## Ba₅Au₂Zn₅ in C2/m, No. 12
r2SCAN results
plasma energy: 2.79 eV
√⟨v_F²⟩: 3.78 ×10⁵ m/s
product of resistivity and mean free path: 26.0 ×10⁻¹⁶ Ω m²
ω_p,min: 2.40 eV
maximum plasma energy ħω_p: 3.28 eV
ρλ product along the best axis: 19.7 ×10⁻¹⁶ Ω m²

## Sc₅P₄Se in I4/m, No. 87
r2SCAN results
plasma energy: 3.52 eV
√⟨v_F²⟩: 6.79 ×10⁵ m/s
product of resistivity and mean free path: 27.4 ×10⁻¹⁶ Ω m²
ω_p,min: 3.42 eV
maximum plasma energy ħω_p: 3.72 eV
ρλ product along the best axis: 24.6 ×10⁻¹⁶ Ω m²

## Ni6CuSb in P-6m2
r2SCAN results
plasma energy: 2.34 eV
√⟨v_F²⟩: 1.78 ×10⁵ m/s
product of resistivity and mean free path: 18.2 ×10⁻¹⁶ Ω m²
ω_p,min: 2.02 eV
maximum plasma energy ħω_p: 2.87 eV
ρλ product along the best axis: 12.0 ×10⁻¹⁶ Ω m²

## La₃AuGa₂ in P4/mmm, No. 123
r2SCAN results
plasma energy: 3.60 eV
√⟨v_F²⟩: 3.50 ×10⁵ m/s
product of resistivity and mean free path: 18.2 ×10⁻¹⁶ Ω m²
ω_p,min: 3.49 eV
maximum plasma energy ħω_p: 3.66 eV
ρλ product along the best axis: 18.0 ×10⁻¹⁶ Ω m²